Computed values

| compound | space group | method | elastic constant C44 [GPa] |
|---|---|---|---|
| Co1 Rh1 | P3m1, trigonal | SevenNet-l3i5 (machine-learned potential) | 69.02 |